Simulation summary

compound  space group  case  experiment  method  remark  incompressibility [GPa]
Pd5Ni3  Cmm2, #35  -  -  EAM (force field)  -  170
WNb3  P4/mmm, #123  -  -  PET-OMat-S (machine-learned potential)  -  197
HfC  Fm-3m  on the lattice of NbC  unstrained HfC (rock salt, Fm-3m): bulk modulus = 243 GPa (single crystal, from measured single-crystal elastic constants)  PBE  doubtful  363
delafossite copper indium oxide  -  -  -  MACE-MPA-0 (machine-learned potential)  -  109